Compound, Symmetry, System, experiment, Method, Formation energy per atom [eV per atom]
B3 Cr2, Cmcm, -, -, r2SCAN, -0.37
Be1 Cd4 Te5, I-4, -, -, vdW-DF3-opt2, -0.36
N37 Nb36, P-6m2, without spin polarization, -, r2SCAN, -1.26
Ca1 O9 V4, P4/n, -, -, r2SCAN, -2.78
LaPdGa6, P4/mmm, -, -, r²SCAN+rVV10, -0.59
Fe3 Li5 O10 Ti2, P1, -, -, r²SCAN+U, -2.38
Ba1 N8 Nb4 Sr1, P-31m, -, -, r2SCAN, -1.23
Ba2 Co1 Cu2 La1 O7, Ima2, -, -, r2SCAN, -2.14
Bi2 La4 Sn1, I-42d, -, -, r²SCAN+rVV10, -1.07
beta-magnesium molybdate, -, -, "formation enthalpy -341.2 kcal/mol (298 K, EMF)", r2SCAN, -2.49
Ba1 Pd3 Tl2, P6mm, -, -, r2SCAN, -0.49
Li15Nb16O48, R3, -, -, r2SCAN, -2.76